{"formula": "Ru(0001) with 1.0 Cl per nm² on its terrace", "case": "etch step *RuCl3 + *Cl → RuCl4(g) (the Ru is an adatom, and takes Cl from the terrace), 1.01 nm² cell", "xc": "r²SCAN+rVV10", "remark": "not checked against measurements; the initial surface has a lower form", "reaction energy to the adsorbed product in its most stable configuration found [eV]": -0.23}
{"formula": "the reaction MoOCl4* + Zn* → MoOCl3* + ZnCl* on Mo(110)", "xc": "optB88-vdW//rev-vdW-DF2", "remark": "this method puts whole depositions too far uphill", "reaction energy with each species adsorbed separately [eV]": -0.47}
{"formula": "non-crystalline SiO2 with 4.1 surface OH groups per square nanometer", "case": "reaction [C4H10O2Si]H* + RuO4 → [C4H10O2Si]ORuO2(OH)* at a full inhibitor layer of butyltrihydroxysilane (bound by Si(nBu)(OH)3 + H* → SiC4H11O2* + H2O; 2.8 per nm²), less one molecule per cell,, A = 1.45 nm² per cell", "xc": "rev-vdW-DF2//r²SCAN+rVV10", "remark": "not checked against measurements; one patch of a glass that a learned potential made; the slab has a lower form", "energy change of reaction from isolated reactants to adsorbed products [eV]": -1.16}